Cs2Na2ZrTe4 (C222) / r2SCAN+rVV10 / electron density-of-states effective mass: 2.6 m_e / NC (300 K): 1e+20 per cm³ / energy of the next conduction band above the lowest one: 0.01 eV / mh*: 1.0 m_e / valence band DOS mass: 0.97 m_e / effective density of states for holes at T = 300 K: 2.4e+19 per cm³
NaK2RbCl4 (Cmcm, no. 63) / r2SCAN+rVV10 / electron density-of-states effective mass: 0.46 m_e / NC (300 K): 7.7e+18 per cm³ / energy of the next conduction band above the lowest one: 0.61 eV / mh*: 14 m_e / valence band DOS mass: 14 m_e / effective density of states for holes at T = 300 K: 1.3e+21 per cm³
CrCoLa2O6 (R-3, no. 148) / r2SCAN+U / electron density-of-states effective mass: 3.5 m_e / NC (300 K): 1.6e+20 per cm³ / spacing of the two lowest conduction bands in the spin channel of the CBM: 0.00 eV / ΔE from CBM to opposite-spin CBM: 0.27 eV / mh*: 4.0 m_e / valence band DOS mass: 5.4 m_e
DyPmK2S4 (P2/m, no. 10) / r2SCAN+rVV10 / electron density-of-states effective mass: 1.0 m_e / NC (300 K): 2.6e+19 per cm³ / energy of the next conduction band above the lowest one: 0.03 eV / mh*: 0.87 m_e / valence band DOS mass: 1.6 m_e / effective density of states for holes at T = 300 K: 5.3e+19 per cm³
ZnCuBi2Ba2F14 (C2/c, no. 15) / r²SCAN / electron density-of-states effective mass: 14 m_e / NC (300 K): 1.3e+21 per cm³ / spacing of the two lowest conduction bands in the spin channel of the CBM: 0.00 eV / ΔE from CBM to opposite-spin CBM: 2.59 eV / valence band DOS mass: 18 m_e / effective density of states for holes at T = 300 K: 1.8e+21 per cm³
C2H6K3O8P (P-1) / r2SCAN+rVV10 / electron density-of-states effective mass: 0.84 m_e / NC (300 K): 1.9e+19 per cm³ / energy of the next conduction band above the lowest one: 0.35 eV / valence band DOS mass: 21 m_e / effective density of states for holes at T = 300 K: 2.4e+21 per cm³ / energy separation between the two highest valence bands: 0.02 eV
Fr2RbAgF6 (Fm-3m) / r²SCAN / electron density-of-states effective mass: 34 m_e / NC (300 K): 4.9e+21 per cm³ / spacing of the two lowest conduction bands in the spin channel of the CBM: 0.00 eV / valence band DOS mass: 39 m_e / effective density of states for holes at T = 300 K: 6e+21 per cm³ / ΔE to next VB (same spin): 0.00 eV
CsPb2PdBr8 (P-1) / r2SCAN+rVV10 / electron density-of-states effective mass: 4.6 m_e / NC (300 K): 2.5e+20 per cm³ / spacing of the two lowest conduction bands in the spin channel of the CBM: 0.15 eV / mh*: 7.9 m_e / valence band DOS mass: 5.1 m_e / effective density of states for holes at T = 300 K: 2.9e+20 per cm³